* GdH2 (Fm-3m), (100) surface, ending in half a plane of Gd over 2 H: DFT-r2SCAN mean in-plane tensile surface stress 0.2 N/m
* (001)-oriented BaMg2Pt surface (Cmcm), top layer Mg, then BaPt: DFT-r2SCAN mean in-plane tensile surface stress 0.8 N/m